| formula | symmetry | case | functional | remark | surface energy per unit area [J/m^2] |
|---|---|---|---|---|---|
| rhombohedral Ti5Si2C3(01-15) slab | R-3m, rhombohedral | - | r²SCAN | - | 2.2 |
| rhombohedral SnIn3GeSbAs2(11-23) slab | R3m, rhombohedral | - | r²SCAN | - | 0.7 |
| Mo3Cr | P4/nmm | (113) surface | r²SCAN | - | 3.1 |
| tetragonal Co3Si(110) slab | I-4, tetragonal | - | r²SCAN | - | 1.7 |
| NaCr2Tc4O5F13 | C2 | (100) surface | r²SCAN+U | may be polar | 0.9 |
| monoclinic Mn5O8(100) slab | C2/m, monoclinic | - | r²SCAN | - | 0.8 |
| Ni13Pt2 | P-1 | (021) surface | r²SCAN | - | 1.8 |
| beta-PbO(100) slab | - | - | r²SCAN+rVV10 | - | 0.2 |
| orthorhombic WFeCl6(011) slab | Pmma, orthorhombic | - | r²SCAN+U+rVV10 | - | 0.1 |
| rhombohedral V9Ti3MgO16(10-14) slab | R-3m, rhombohedral | - | r²SCAN+U | - | 1.3 |
| orthorhombic CoYGe2(131) slab | Cmcm, orthorhombic | spin polarisation off | r²SCAN | - | 1.2 |
| orthorhombic Ni2Fe(100) slab | Cmmm, orthorhombic | - | r²SCAN | - | 2.5 |
| tetragonal MnMoNbB2(110) slab | P4/mbm, tetragonal | - | r²SCAN | - | 3.2 |
| monoclinic HgLiNaGe(011) slab | P21/m, monoclinic | - | r²SCAN+rVV10 | perhaps lowered by a distortion | 0.6 |
| tetragonal La2O2Se(102) slab | I4/mmm, tetragonal | - | r²SCAN+rVV10 | - | 1.0 |
| tetragonal SnBeAg2Se4(101) slab | I-4, tetragonal | - | r²SCAN+rVV10 | - | 0.5 |
| tetragonal CoTe(001) slab | P4/nmm, tetragonal | - | r²SCAN+rVV10 | - | 0.3 |
| rhombohedral NiCr3Si4(10-11) slab | R3, rhombohedral | - | r²SCAN | - | 1.7 |
| TiMnFeGa | F-43m | (111) surface | r²SCAN+rVV10 | - | 2.2 |
| BaIn2BiSb | Pnma | (101) surface | r²SCAN+rVV10 | - | 0.5 |
| cubic Cu6PdCo(110) slab | Fm-3m, cubic | - | r²SCAN | - | 1.9 |
| trigonal Zn2Mg3CaP4(01-13) slab | P-3m1, trigonal | - | r²SCAN | - | 0.8 |
| V2P | P-62m | (10-11) surface | r²SCAN | - | 2.3 |
| Zr6Nb3C2N7 | P-6m2 | (10-10) surface | r²SCAN | - | 2.2 |
| orthorhombic ZnMn3Nb3Si2(011) slab | Pnma, orthorhombic | - | r²SCAN | - | 2.1 |
| rhombohedral BaCs4I6(10-11) slab | R-3c, rhombohedral | - | r²SCAN | - | 0.1 |
| orthorhombic Cu3Ir7Ta30(010) slab | Pmmm, orthorhombic | - | r²SCAN | - | 3.0 |
| tetragonal MnLiAs(102) slab | P4/nmm, tetragonal | - | r²SCAN | - | 0.7 |
| orthorhombic Zn2CdTeSe2(010) slab | Cmc21, orthorhombic | - | r²SCAN+rVV10 | - | 0.4 |
| AgInI2 | I4/mcm | (211) surface | r²SCAN | - | 0.1 |
| tetragonal GaNi6Co(101) slab | P4/mmm, tetragonal | - | r²SCAN | - | 2.3 |
| tetragonal GaIr2NiMn4(116) slab | I-4m2, tetragonal | - | r²SCAN | - | 2.0 |